Na3GeTaSi3O12 in Cc / DD-RSH-CAM with spin-orbit coupling / calculated E_gap: 8.06 eV
Cd(VO)2(PO4)2 in Fdd2 / Boltzmann equation in the hybrid HSE06 (remark: without scattering by spins) / ratio of largest to smallest principal lattice thermal conductivity at 300 K from the phonon Boltzmann equation at the HSE06 level: 1.24 / lattice thermal conductivity along the least conductive direction at 300 K (BTE, HSE06): 1.24 W/m-K / orientationally averaged κph at T = 300 K from the BTE with HSE06 force constants: 1.37 W/m-K / directionally averaged HSE06 κL at 300 K with 50 nm grains: 1.3 W/m-K
Li2Ta3N5 in C2/m, (010) surface / DFT (r2SCAN) / surface energy per unit area: 1.22 J m-2
Ga4SnSe7 in Pc / strained cells' levels (r2SCAN, without spin-orbit coupling) / hole deformation potential: 0.7 eV